At the TASK level, C at an interstitial site near the interface between (1-100)-oriented 4H-SiC and its SiO2 overlayer (1.0 Å into the amorphous SiO2 from interface 2, bonded to 1 C + 1 O at charge +2, bonded to 1 C + 1 O + 1 Si at charge -2) (remark: one site in one model; a metastable level in HSE06; the same calculation in HSE06 missed its lab check) shows a transition level above valence band of 4H-SiC (+2/+1) of 0.18 eV.

At the HISS level, O at an interstitial site near the interface between (0001)-oriented 4H-SiC and its Al2O3 overlayer (C-face 4H-SiC(000-1)/Al2O3 interface 2, 5.0 Å on the 4H-SiC side, 1 C + 2 Si coordination for charge +2, 3 Si coordination for charge -2) (remark: one site in one model; one charge is only metastable; the same calculation in HSE06 missed its lab check) shows a transition level above valence band of 4H-SiC (+2/+1) of -0.14 eV.